Computed values

- pristine Co(0001), ordered monolayer of the amine C4H11N (R-NH2 → RNH2*, R = butyl), 4.76 molecules per nm², 1 per cell: optB88-vdW on rev-vdW-DF2 geometries (remark: not checked against measurements; uncertain by about 0.2 μB) adsorbate-induced shift in the spin moment of the FM slab -0.4 μB per molecule